| Compound | System | Theory | Remark | Quadrupole coupling C_Q of ¹⁷O [MHz] |
|---|---|---|---|---|
| amorphous gallium-zinc oxide (5:1 Ga:Zn) | O atom (bonded to 1 Ga and 2 Zn at 1.82 to 1.94 Å), quenched sample no. 6, free of defects | HSE06 on r2SCAN geometries | such values missed their lab check; a learned potential made the glass | 5.15 |